| compound | symmetry | system | theory | remark | work function φ [eV] |
|---|---|---|---|---|---|
| TaPd | P4/nmm | (100) surface, 8.2 Å film | r2SCAN | - | 4.04 |
| (110) Co8Si surface | I4/mmm | 15.6 Å thick | r2SCAN | - | 4.36 |
| (100) Cu2O8Ru3 surface | C2/m | 14.1 Å thick | r²SCAN+rVV10 | - | 5.46 |
| (010) MgN6Sc5 surface | C2/m | 4.7 Å thick | r²SCAN+rVV10 | - | 3.85 |
| (010) CoCrP surface | Pnma | 5.2 Å thick | r2SCAN | doubtful | 4.63 |
| (110) AlCo2Si surface | P4/mmm | 15.2 Å thick | HSE06 | - | 4.99 |
| (110) CaGaScZn surface | F-43m | 7.3 Å thick | HSE06 | - | 3.62 |
| (11-20) AgAl2Au2Mg surface | P-3m1 | 9.0 Å thick | LDA | - | 4.77 |
| (100) SnTi3 surface | I4/mmm | 6.0 Å thick | r²SCAN+D3(BJ) | - | 4.12 |
| (10-10) Al3NiY3Zn2 surface | P-62m | 18.0 Å thick | PBEsol | - | 3.08 |
| (001) Ga2In3Mg4 surface | C2/m | 8.9 Å thick | r2SCAN | - | 4.32 |
| (110) Ru3Si2Zn surface | P4/mmm | 8.2 Å thick | HSE06 | - | 4.77 |
| YScPd2Ga2 | P-3m1 | (11-20) surface, 8.8 Å film | WC | - | 3.81 |
| (100) MoNb4 surface | I4/m | 10.9 Å thick | HISS | - | 3.94 |
| (010) Cu2NiTi surface | P21/m | 5.6 Å thick | r²SCAN+rVV10 | - | 4.14 |
| (010) MoNbW4 surface | Amm2 | 6.3 Å thick | HSE06 | doubtful: the cells may differ in a second way, such as a distortion that only some of them made, so their differences needn't come from the stated change | 3.94 |